First-principles data

When a Ga atom (bonded to 4 O; 3.97 Å from the defect) (the higher in coupling of 2 such) at interstitial H (charge -1; as H on metal; nearest metals Zn at 1.6 Å, In at 1.8 Å, Ga at 2.5 Å, Zn at 3.0 Å and In at 3.2 Å) in amorphous InGaZnO₄ generated with a cooling rate of 270 K/ps is calculated with r²SCAN (remark: such values missed their lab check; a learned potential made the glass; usually not the lowest form at this charge), the NQCC C_Q for Ga-71 is 17.9 MHz and the EFG asymmetry parameter η is 0.71.

We ran r²SCAN on a Ga atom (bonded to 4 O; 2.50 Å from the defect) at interstitial H (charge -1; as a hydroxyl; nearest metals Ga at 2.4 Å, Ga at 2.5 Å, Ga at 2.5 Å, Ga at 2.7 Å and In at 3.3 Å) in non-crystalline In–Ga–Zn oxide with [In]:[Ga]:[Zn] = 1:3:2 (remark: such values missed their lab check; a learned potential made the glass; it may ionize in a larger cell; metals trap two of the electrons, and in HSE06 such forms are almost never as stable as charge +1) and found that its NQCC C_Q for Ga-71 is 15.1 MHz and its EFG asymmetry parameter η is 0.81.